ωB97X-D3(BJ) run on the transition state of the gas-phase reaction MoH2Cp2 + Si(OOH)(OSiH3)3 → MoH(OOSi(OSiH3)3)Cp2 + H2, singlet path; second reactant: a molecular model of a hydroperoxide; surface modeled: silica (remark: another of the model's groups binds in the highest saddle, which may lie too low) finished: forming H–H bond length = 0.78 Å, Mayer BO (H-H, forming) = 0.81